Computed values

orthorhombic RhNiGe$_2$ (space group Pmc2$_1$, #26) / DFT-r2SCAN / intensity reflection coefficient at 450 nm 50 % / intensity reflection coefficient at 550 nm 52 % / intensity reflection coefficient at 633 nm 51 % / intensity reflection coefficient at 650 nm 51 %